Simulation summary

ZrC [Fm-3m], dissolved Sn, rich limits set by the pure elements or spontaneous vacancies, ignoring other compounds | optB86b-vdW on r²SCAN geometries (remark: the same calculation in r2SCAN missed its lab check; this route is in doubt) | activation energy for Zr-vacancy-mediated diffusion at equilibrium under Zr-rich conditions, referenced to the most stable site: 11.30 eV | activation energy for Zr-vacancy-mediated diffusion at equilibrium under C-rich conditions, referenced to the most stable site: 9.48 eV